CdLi2O2 in P-4m2, tetragonal by r2SCAN+D4 -> cell volume per atom 11.0 Å³ per atom
YLaSi2H2 in Amm2, orthorhombic by DFT-r2SCAN -> phonon-limited resistivity at 300 K along the most conductive direction (r2SCAN) 16.47 μΩ cm, r2SCAN electrical resistivity anisotropy ratio (max/min) 2.11, r2SCAN electron-phonon resistivity at 77 K in the Ziman approximation 2.96 μΩ cm, phonon-limited (1/ρ)(dρ/dT) at T = 300 K 0.43 % per K, Drude momentum relaxation time at T = 300 K calculated with r²SCAN 21.4 fs, r2SCAN plasma frequency 3.08 eV
AlIn3AsP3 in Pmm2, orthorhombic by a calculation of effective masses (r2SCAN on HSE06's structure, without spin-orbit coupling) -> direction-averaged hole mass 0.39 m_e, electron DOS mass 0.11 m_e, smallest principal value of the conduction-band effective mass tensor 0.11 m_e, electron effective mass in the heaviest direction 0.16 m_e, interband spacing to the next-higher band at the electron band edge 0.54 eV, DOS effective mass md* for holes 1.39 m_e
In4TeSe5 in P1, triclinic by DFT-HSE06 -> theoretical min. direct gap 1.51 eV
NaICl6 in R-3 by r2SCAN+rVV10 -> cell volume per atom 26.7 Å³ per atom
LaAu2 in I4/mmm by r2SCAN+rVV10 -> cell volume per atom 23.4 Å³ per atom
HfTe4 in P4/nmm, tetragonal by rev-vdW-DF2 -> ρ_calc 7.95 g/cm3, E_compound − E_competing phases 177 meV atom⁻¹, DOS at the Fermi level 0.37 per eV per atom
LiPt2Cd in Fm-3m by DFT-r2SCAN -> magnetic moment per atom 0.00 μ_B/atom
PdLi3Si in R3m, rhombohedral by DFT-PBEsol -> resistivity of a square wire of width 8 nm at 300 K 20.2 μΩ cm
RbF3 in R-3m, rhombohedral by PBE0 -> magnetic moment per atom 0.00 μ_B/atom
NbTiInO6 in P4_2, tetragonal by r2SCAN, of the electrons alone, at long wavelengths -> real part of the refractive index 2.331, birefringence magnitude 0.122
WNbKO6 in P2, monoclinic by DFT-r2SCAN -> cell volume per atom 13.6 Å³ per atom